Computed values

Q: What does r2SCAN give for the (11-23) surface of CrAs (P63/mmc)?
A: The γ_surf is 1.38 J/m^2.

Q: What does r2SCAN give for the Ba2MgN6H12(10-17) surface (R-3) (remark: perhaps lowered by a distortion)?
A: The γ_surf is 0.15 J/m^2.

Q: What does r2SCAN give for the NiFe3(111) surface (P4/mmm)?
A: The γ_surf is 2.32 J/m^2.

Q: What does r2SCAN give for the FeMnMo(100) surface (P4_122)?
A: The γ_surf is 2.39 J/m^2.

Q: What does r2SCAN give for the IrMn3(111) surface (I4/mmm)?
A: The γ_surf is 2.01 J/m^2.

Q: What does r2SCAN give for the RuScPb2O6(10-1) surface (C2/m)?
A: The γ_surf is 0.99 J/m^2.

Task: estimate the r2SCAN result for the ZnCo2Si(331) surface (Fm-3m).
Answer: γ_surf 2.04 J/m^2

Task: estimate the r2SCAN result for the (131) surface of RbPO3 (Cmcm) (remark: perhaps lowered by a distortion).
Answer: γ_surf 0.26 J/m^2

Task: estimate the r2SCAN result for the Mn2Ti4Sc(02-27) surface (R-3m).
Answer: γ_surf 1.77 J/m^2

Task: estimate the r2SCAN result for the (112) surface of ZrTiCr2Ge2 (I4mm).
Answer: γ_surf 1.51 J/m^2

Q: What does r2SCAN give for the (310) surface of Nb10V14InSn7H2 (Cmmm)?
A: The γ_surf is 1.86 J/m^2.

Q: What does r2SCAN give for the (110) surface of BaSr7Ti4Tc4O24 (Pmmm)?
A: The γ_surf is 1.29 J/m^2.

Q: What does r2SCAN+rVV10 give for the Cr3N2(001) surface (I4/mmm)?
A: The γ_surf is 2.09 J/m^2.

Task: estimate the r2SCAN result for the (102) surface of YFeC (P42/mmc).
Answer: γ_surf 1.58 J/m^2

Task: estimate the r2SCAN result for the (111) surface of Ra2BaWO6 (Fm-3m) (remark: perhaps lowered by a distortion).
Answer: γ_surf 0.71 J/m^2

Q: What does r2SCAN+rVV10 give for the Sb2TeS2(10-1) surface (P2/c) (remark: perhaps lowered by a distortion)?
A: The γ_surf is 0.15 J/m^2.